{"formula": "C40 CrSi2", "sg": "P6222", "case": "at 10 GPa", "xc": "PBEsol+DMFT", "largest lasting moment of a d shell in the paramagnet [μB]": 0.000, "largest instantaneous moment of a d shell [μB]": 1.786}
{"formula": "B2 RhAl", "sg": "Pm-3m", "xc": "PBEsol+DMFT", "largest lasting moment of a d shell in the paramagnet [μB]": 0.009, "largest instantaneous moment of a d shell [μB]": 1.120, "mass enhancement of the quasiparticles": 1.070}
{"formula": "VFeSb", "sg": "P63/mmc", "xc": "PBEsol+DMFT", "largest lasting moment of a d shell in the paramagnet [μB]": 0.672, "largest instantaneous moment of a d shell [μB]": 2.024, "mass enhancement of the quasiparticles": 1.699}
{"formula": "monoclinic MnGaP₂O₈", "sg": "C2, No. 5", "xc": "PBEsol+DMFT", "largest lasting moment of a d shell in the paramagnet [μB]": 3.893, "largest instantaneous moment of a d shell [μB]": 3.966}
{"formula": "SrNi2As2", "sg": "I4/mmm", "case": "+3% biaxial strain in the (100) plane", "xc": "PBEsol+DMFT", "largest lasting moment of a d shell in the paramagnet [μB]": 0.070, "largest instantaneous moment of a d shell [μB]": 0.977, "mass enhancement of the quasiparticles": 1.271}
{"formula": "FeGe2", "sg": "I4/mcm", "case": "-2.4% uniaxial strain along [001]", "xc": "PBEsol+DMFT", "largest lasting moment of a d shell in the paramagnet [μB]": 0.939, "largest instantaneous moment of a d shell [μB]": 1.893, "mass enhancement of the quasiparticles": 2.703}
{"formula": "monoclinic Mg₃TaNb₂N₆", "sg": "C2/m, No. 12", "xc": "PBEsol+DMFT", "largest lasting moment of a d shell in the paramagnet [μB]": 0.098, "largest instantaneous moment of a d shell [μB]": 1.572, "mass enhancement of the quasiparticles": 1.083}
{"formula": "Mo", "sg": "R-3m", "xc": "PBEsol+DMFT", "largest lasting moment of a d shell in the paramagnet [μB]": 0.120, "largest instantaneous moment of a d shell [μB]": 1.780, "mass enhancement of the quasiparticles": 1.133}